Simulation summary

We ran transition-state theory on r2SCAN on r2SCAN+rVV10 geometries on one Ne atom in Si28B24N54C8H10 model of amorphous SiBCN with 8 at.% hydrogen (remark: not checked against measurements; the glass is a bond-switching model; uncertain by an order of magnitude or more; a real film may be far more permeable; in some cells the top is approximate, as no saddle converged) and found that its common logarithm of the infinite-dilution permeability in mol m⁻¹ s⁻¹ Pa⁻¹ at T = 25 °C (median of 5 supercells) is -22.6, its common logarithm of the infinite-dilution permeability in mol m⁻¹ s⁻¹ Pa⁻¹ at T = 200 °C (median of 5 supercells) is -19.3 and its common logarithm of the infinite-dilution permeability in mol m⁻¹ s⁻¹ Pa⁻¹ at T = 400 °C (median of 5 supercells) is -17.6.
We ran transition-state theory on r2SCAN+rVV10 on one H2 molecule in low-k organosilicate glass (SiCOH) with a 2:3 CH3:Si ratio (Si27C18O45H54 supercell) (one amorphous cell, at its Si11O11 ring bottleneck, nearest atom 1.8 Å from the center in the gas-free matrix, minimum penetrant–matrix distance H–O 2.29 Å) (remark: not checked against measurements; the glass is a bond-switching model; the top is approximate, as no saddle converged; uncertain by an order of magnitude or more; a real film may be far more permeable) and found that its log₁₀[P/(mol m⁻¹ s⁻¹ Pa⁻¹)] (that cell, dilute gas, 25 °C) is -18.8, its log₁₀[P/(mol m⁻¹ s⁻¹ Pa⁻¹)] (that cell, dilute gas, 200 °C) is -16.5 and its log₁₀[P/(mol m⁻¹ s⁻¹ Pa⁻¹)] (that cell, dilute gas, 400 °C) is -15.4.
When one CO molecule in glassy Si4O5N2 is calculated with transition-state theory on PBE0-D3(BJ) on r2SCAN+rVV10 geometries (remark: not checked against measurements; a learned potential made the glass; for the intact gas, which may also react with the glass; uncertain by an order of magnitude or more; a real film may be far more permeable), the common logarithm of the infinite-dilution permeability in mol m⁻¹ s⁻¹ Pa⁻¹ at T = 25 °C (median of 5 supercells) is -44.1, the common logarithm of the infinite-dilution permeability in mol m⁻¹ s⁻¹ Pa⁻¹ at T = 200 °C (median of 5 supercells) is -33.6, the common logarithm of the infinite-dilution permeability in mol m⁻¹ s⁻¹ Pa⁻¹ at T = 400 °C (median of 5 supercells) is -28.1 and the common logarithm of the infinite-dilution permeability in mol m⁻¹ s⁻¹ Pa⁻¹ at T = 900 °C (median of 5 supercells) is -22.6.
When one HF molecule in amorphous silicon nitride with 20 at.% incorporated H (SiN:H, simulated as Si44N62H26) (one amorphous cell, at its Si9N9 ring bottleneck, nearest atom 1.58 Å from the center in the gas-free matrix, minimum penetrant–matrix distance H–N 1.40 Å) is calculated with transition-state theory on r2SCAN+rVV10 (remark: not checked against measurements; the glass is a bond-switching model; for the intact gas, which may also react with the glass; uncertain by an order of magnitude or more; a real film may be far more permeable), the log₁₀[P/(mol m⁻¹ s⁻¹ Pa⁻¹)] (that cell, dilute gas, 200 °C) is -14.5 and the log₁₀[P/(mol m⁻¹ s⁻¹ Pa⁻¹)] (that cell, dilute gas, 400 °C) is -14.8.
We ran transition-state theory on r2SCAN+rVV10 on one Ne atom in Si40O40N18C10H14 model of amorphous SiOCN with 11 at.% hydrogen (at the limiting constriction of one cell, ringed by 9 Si, 1 C, 3 N and 5 O atoms, centre 2.07 Å from the nearest atom of the unperturbed matrix, nearest contact Ne–H at 2.28 Å) (remark: not checked against measurements; the glass is a bond-switching model; uncertain by an order of magnitude or more; a real film may be far more permeable) and found that its log₁₀[P/(mol m⁻¹ s⁻¹ Pa⁻¹)] (that cell, dilute gas, 25 °C) is -19.8, its log₁₀[P/(mol m⁻¹ s⁻¹ Pa⁻¹)] (that cell, dilute gas, 200 °C) is -17.5 and its log₁₀[P/(mol m⁻¹ s⁻¹ Pa⁻¹)] (that cell, dilute gas, 400 °C) is -16.3.
When one N2 molecule in organosilicate glass (SiCOH) with CH2 as a quarter of its bridges (modelled as Si32C16O48H32) (at one cell's bottleneck, in a ring of 12 Si, 3 C and 9 O atoms, centred 1.72 Å from the nearest atom of the undisturbed glass, closest contact N to H 2.23 Å) is calculated with transition-state theory on r2SCAN+rVV10 (remark: not checked against measurements; the glass is a bond-switching model; uncertain by an order of magnitude or more; a real film may be far more permeable), the log₁₀[P/(mol m⁻¹ s⁻¹ Pa⁻¹)] (that cell, dilute gas, 25 °C) is -18.6, the log₁₀[P/(mol m⁻¹ s⁻¹ Pa⁻¹)] (that cell, dilute gas, 200 °C) is -17.0 and the log₁₀[P/(mol m⁻¹ s⁻¹ Pa⁻¹)] (that cell, dilute gas, 400 °C) is -16.1.
When one Xe atom in amorphous SiO2 of low density is calculated with transition-state theory on r2SCAN on r2SCAN+rVV10 geometries (remark: not checked against measurements; the glass is a bond-switching model; may hold only below about 10^4 Pa; uncertain by an order of magnitude or more; a real film may be far more permeable; in some cells the top is approximate, as no saddle converged), the common logarithm of the infinite-dilution permeability in mol m⁻¹ s⁻¹ Pa⁻¹ at T = 25 °C (median of 5 supercells) is -26.9.
We ran transition-state theory on r2SCAN+rVV10 on one H2 molecule in Si28B6P4O75 model of BPSG with three B and two P for every 14 Si (at the bottleneck of one simulation cell, in a ring of 4 Si, 1 B, 2 P and 7 O atoms, centered 1.96 Å from the nearest atom of the unperturbed glass, shortest contact H–O 2.35 Å) (remark: not checked against measurements; the glass is a bond-switching model; uncertain by an order of magnitude or more; a real film may be far more permeable) and found that its log₁₀[P/(mol m⁻¹ s⁻¹ Pa⁻¹)] (that cell, dilute gas, 25 °C) is -23.1, its log₁₀[P/(mol m⁻¹ s⁻¹ Pa⁻¹)] (that cell, dilute gas, 200 °C) is -19.4, its log₁₀[P/(mol m⁻¹ s⁻¹ Pa⁻¹)] (that cell, dilute gas, 400 °C) is -17.6 and its log₁₀[P/(mol m⁻¹ s⁻¹ Pa⁻¹)] (that cell, dilute gas, 900 °C) is -15.6.
When one H2O molecule in fluorosilicate glass (SiOF) with 7% F (modelled as Si36F8O68) (at one cell's bottleneck, in a ring of 10 Si and 10 O atoms, centred 2.37 Å from the nearest atom of the undisturbed glass, closest contact H to F 1.80 Å) is calculated with transition-state theory on r2SCAN+rVV10 (remark: not checked against measurements; the glass is a bond-switching model; may hold only below about 10^4 Pa; uncertain by an order of magnitude or more; a real film may be far more permeable), the log₁₀[P/(mol m⁻¹ s⁻¹ Pa⁻¹)] (that cell, dilute gas, 25 °C) is -12.3.
When one triplet O2 molecule in organosilicate glass (SiCOH) with one methyl group to three Si (modelled as Si30C10O55H30) (at one cell's bottleneck, in a ring of 11 Si and 11 O atoms, centred 1.31 Å from the nearest atom of the undisturbed glass, closest contact O to H 2.35 Å) is calculated with transition-state theory on r2SCAN+rVV10 (remark: not checked against measurements; the glass is a bond-switching model; the search can miss sites where the gas takes an electron or reacts; uncertain by an order of magnitude or more; a real film may be far more permeable), the log₁₀[P/(mol m⁻¹ s⁻¹ Pa⁻¹)] (that cell, dilute gas, 25 °C) is -20.6, the log₁₀[P/(mol m⁻¹ s⁻¹ Pa⁻¹)] (that cell, dilute gas, 200 °C) is -18.4 and the log₁₀[P/(mol m⁻¹ s⁻¹ Pa⁻¹)] (that cell, dilute gas, 400 °C) is -17.1.